Calculated properties

| Formula | System | Functional | Remark | Result |
|---|---|---|---|---|
| cyclo[CCHCH(O)CHCH]* → CHCH(O)CHCHC* on W(110) | - | harmonic transition-state theory on RPBE//rev-vdW-DF2 | - | log10(k1/s⁻¹), forward step, T = 200 °C 8.4; log10(k1/s⁻¹), forward step, T = 300 °C 9.2; log10(k1/s⁻¹), forward step, T = 400 °C 9.8; log10 of the reverse rate constant in s⁻¹ at 300 °C 4.4 |
| SiI2CH2CHCH2* dissociation to SiICH2CHCH2* + I* on Si-terminated RhSi(011), a MnP-type structure indexed with b < a < c | - | harmonic transition-state theory on rev-vdW-DF2 | this method missed its lab check on barriers; no saddle, as the path falls straight to the products | log10(k1/s⁻¹), forward step, T = 200 °C 11.4; log10(k1/s⁻¹), forward step, T = 300 °C 11.7; log10(k1/s⁻¹), forward step, T = 400 °C 11.9; 300 °C reverse rate constant per site at unit coverages, log10(k/s⁻¹) 8.3 |
| bond scission of adsorbed Al(CH3)I2 that gives Al(CH3)I* and I* on molybdenum (110) | - | harmonic transition-state theory on RPBE//rev-vdW-DF2 | a bond is so stretched that an adsorbate may be little more than its pieces; a pose with a barely broken bond is lower; the path may not begin at the reactant's pose | log10(k1/s⁻¹), forward step, T = 200 °C -15.9; log10(k1/s⁻¹), forward step, T = 300 °C -10.9; log10(k1/s⁻¹), forward step, T = 400 °C -7.3 |
| the reaction Ti(N(CH3)2)2* → Ti(N(CH3)2)* + N(CH3)2* on N/Ti-terminated TiN(100) | - | harmonic transition-state theory on optB88-vdW//rev-vdW-DF2 | the same calculation in rev-vdW-DF2 missed its lab check on barriers | log10(k1/s⁻¹), forward step, T = 200 °C -9.2; log10(k1/s⁻¹), forward step, T = 300 °C -5.4; log10(k1/s⁻¹), forward step, T = 400 °C -2.7; 300 °C reverse rate constant per site at unit coverages, log10(k/s⁻¹) 8.4 |
| reaction Ta(CH3C(CH2)(CH3)N)(N(CH3)2)3* → Ta(N(CH3)2)3* + CH3C(CH2)(CH3)N* on Al-terminated Al3Ta(110) | - | harmonic transition-state theory on optB88-vdW//rev-vdW-DF2 | the same calculation in rev-vdW-DF2 missed its lab check on barriers | log10(k1/s⁻¹), forward step, T = 200 °C -9.4; log10(k1/s⁻¹), forward step, T = 300 °C -5.4; log10(k1/s⁻¹), forward step, T = 400 °C -2.6; 300 °C reverse rate constant per site at unit coverages, log10(k/s⁻¹) -1.4 |
| the reaction CH3CH(CH3)NCHCH3* → CH3CH(CH3)NCCH3* + H* on Al/Ni-terminated NiAl(110) | - | harmonic transition-state theory on r²SCAN+rVV10//rev-vdW-DF2 | the same calculation in rev-vdW-DF2 missed its lab check on barriers | log10(k1/s⁻¹), forward step, T = 200 °C 9.1; log10(k1/s⁻¹), forward step, T = 300 °C 9.6; log10(k1/s⁻¹), forward step, T = 400 °C 9.9; 300 °C reverse rate constant per site at unit coverages, log10(k/s⁻¹) 5.7; log₁₀ of the surface reaction probability per collision from the gas phase at 300 °C 0.0 |
| reaction cyclo[C(CH2CH3)(SiCl3)CHCHCHCH]* → (EtCp)* + SiCl3* on Ni/Si-terminated NiSi(010) (axes b < a < c) | - | harmonic transition-state theory on rev-vdW-DF2 | this method missed its lab check on barriers; the barrier may be too low, as DFT didn't follow the whole path | log10(k1/s⁻¹), forward step, T = 200 °C -4.5; log10(k1/s⁻¹), forward step, T = 300 °C -1.1; log10(k1/s⁻¹), forward step, T = 400 °C 1.3; 300 °C reverse rate constant per site at unit coverages, log10(k/s⁻¹) -8.9; log₁₀ of the surface reaction probability per collision from the gas phase at 300 °C -2.7 |
| reaction Cu(hfac)* → Cu(CF3C(O)CC(CF3)O)* + H* on Cu(111) | hfac: hexafluoroacetylacetonate | harmonic transition-state theory on rev-vdW-DF2 | this method missed its lab check on barriers | log10(k1/s⁻¹), forward step, T = 200 °C -10.9; log10(k1/s⁻¹), forward step, T = 300 °C -6.7; log10(k1/s⁻¹), forward step, T = 400 °C -3.6; 300 °C reverse rate constant per site at unit coverages, log10(k/s⁻¹) -0.3 |
| the reaction iPr-dad* → CH3CH(CH3)NCHCH* + CH3CH(CH3)N* on Si-terminated NiSi2(111) | iPr-dad: 1,4-diisopropyl-1,4-diazabutadiene | harmonic transition-state theory on optB88-vdW//rev-vdW-DF2 | the same calculation in rev-vdW-DF2 missed its lab check on barriers | log10(k1/s⁻¹), forward step, T = 200 °C -2.3; log10(k1/s⁻¹), forward step, T = 300 °C 0.3; log10(k1/s⁻¹), forward step, T = 400 °C 2.1; 300 °C reverse rate constant per site at unit coverages, log10(k/s⁻¹) 2.9; log₁₀ of the surface reaction probability per collision from the gas phase at 300 °C 0.0 |
| dissociation of adsorbed CH3CNCH into adsorbed CH3CNC and an adsorbed H atom on Ni-terminated δ-Ni2Si(100) (axes b < a < c) | - | harmonic transition-state theory on RPBE//rev-vdW-DF2 | - | log10(k1/s⁻¹), forward step, T = 200 °C 6.0; log10(k1/s⁻¹), forward step, T = 300 °C 7.2; log10(k1/s⁻¹), forward step, T = 400 °C 8.0; 300 °C reverse rate constant per site at unit coverages, log10(k/s⁻¹) 10.5 |
| the reaction Ru(cod)(CO)* → Ru(cod)* + CO* on Ru(0001) | cod: 1,5-cyclooctadiene | harmonic transition-state theory on RPBE//rev-vdW-DF2 | an earlier saddle may be higher | log10(k1/s⁻¹), forward step, T = 200 °C 7.8; log10(k1/s⁻¹), forward step, T = 300 °C 8.7; log10(k1/s⁻¹), forward step, T = 400 °C 9.3; 300 °C reverse rate constant per site at unit coverages, log10(k/s⁻¹) 8.5 |
| elementary step N2H4* → NH2NH* + H* on Cl-covered Rh(111) with 4.0 preadsorbed Cl atoms per nm² | 1.01 nm² cell | harmonic transition-state theory on rev-vdW-DF2 | this method missed its lab check on clean surfaces' barriers | log10(k1/s⁻¹), forward step, T = 200 °C 4.4; log10(k1/s⁻¹), forward step, T = 300 °C 5.9; log10(k1/s⁻¹), forward step, T = 400 °C 7.0; 300 °C reverse rate constant per site at unit coverages, log10(k/s⁻¹) 5.4 |
| elementary step hfac* + N2H4* → H(hfac)* + NH2NH* over Ir(111) | Hhfac: hexafluoroacetylacetone (enol), hfac: hexafluoroacetylacetonate | harmonic transition-state theory on optB88-vdW//rev-vdW-DF2 | the same calculation in rev-vdW-DF2 missed its lab check on barriers; a lower minimum lies just before the saddle | 200 °C forward rate constant per site at unit coverages, log10(k/s⁻¹) 13.0; 300 °C forward rate constant per site at unit coverages, log10(k/s⁻¹) 13.1; 400 °C forward rate constant per site at unit coverages, log10(k/s⁻¹) 13.1 |
| formation of AlCl2* and N(CH3)2* from Al(N(CH3)2)Cl2* on the RuAl(100) surface terminated by aluminum | - | harmonic transition-state theory on optB88-vdW//rev-vdW-DF2 | the same calculation in rev-vdW-DF2 missed its lab check on barriers | log10(k1/s⁻¹), forward step, T = 200 °C 0.3; log10(k1/s⁻¹), forward step, T = 300 °C 2.7; log10(k1/s⁻¹), forward step, T = 400 °C 4.3; 300 °C reverse rate constant per site at unit coverages, log10(k/s⁻¹) 11.7; log₁₀ of the surface reaction probability per collision from the gas phase at 300 °C 0.0 |
| the reaction CH2NH* → CH2* + NH* on Al-terminated θ-CuAl2(001) | - | harmonic transition-state theory on RPBE//rev-vdW-DF2 | - | log10(k1/s⁻¹), forward step, T = 200 °C -0.5; log10(k1/s⁻¹), forward step, T = 300 °C 2.1; log10(k1/s⁻¹), forward step, T = 400 °C 3.9; 300 °C reverse rate constant per site at unit coverages, log10(k/s⁻¹) -7.4; log₁₀ of the surface reaction probability per collision from the gas phase at 300 °C -0.2 |
| AlH3Br + ScBr2 → AlH2Br + ScHBr2 reaction with all species adsorbed on Al/Sc-terminated Al3Sc(111) | - | harmonic transition-state theory on rev-vdW-DF2 | this method missed its lab check on barriers; a lower minimum lies just before the saddle; further bonds break past the saddle | 200 °C forward rate constant per site at unit coverages, log10(k/s⁻¹) 13.0; 300 °C forward rate constant per site at unit coverages, log10(k/s⁻¹) 13.1; 400 °C forward rate constant per site at unit coverages, log10(k/s⁻¹) 13.1 |